{"formula": "rutile-type SnO2(100) with an Au(111) overlayer", "xc": "r²SCAN+rVV10 with HSE06 band edges", "electron barrier [eV]": -0.331, "measured": "Au on SnO2: Schottky barrier for electrons = 0.98 eV (298 K, photoresponse)"}
{"formula": "SrMg5Si2", "sg": "Immm", "xc": "r2SCAN", "density [g/cm³]": 2.40, "energy above competing phases [meV/atom]": 36, "cohesive energy [eV/atom]": 2.68, "states at Fermi level [per eV per atom]": 0.27}
{"formula": "Al2O3(01−12) (corundum type) with a Tl(0001) overlayer", "xc": "r²SCAN+rVV10", "spacing [Å]": 2.65}
{"formula": "Fm-3m TiN(100) on I4/mcm CuAl2(101)", "xc": "r²SCAN+rVV10", "work of separation [J/m²]": 1.27, "shortest distance across [Å]": 1.96, "contact potential [eV]": -1.85}
{"formula": "NiAl(111) [Pm-3m]/InSe(0001) [P6_3/mmc]", "xc": "r²SCAN+rVV10", "shortest distance across [Å]": 2.28, "interface dipole [eV]": 0.0390}
{"formula": "bilayer with ZrS2 on top of PtTeS", "xc": "r²SCAN+rVV10 with HSE06 band edges", "electron barrier from the lower sheet into the upper [eV]": 0.254}
{"formula": "ZnSe(110) [F-43m] deposited on Sr3Sn2O7(100) [Cmcm], lattice match 2", "xc": "r²SCAN+rVV10 with HSE06 band edges", "valence offset (film less substrate) [eV]": 0.845, "conduction offset (film less substrate) [eV]": -0.944}
{"formula": "Pnma Sr2Ge(001) on Pnma SrCO3(100)", "xc": "r²SCAN+rVV10 with HSE06 band edges", "valence offset (film less substrate) [eV]": 4.87, "conduction offset (film less substrate) [eV]": -0.746}